DFT results

We ran r²SCAN on a sheet of PdPt2SeS5 (remark: doubtful: it includes the strain energy of another functional's geometry) and found that its E_mix (reference: Pt3SeS5 and Pd3SeS5 sheets of the same type) is 0.171 meV/atom.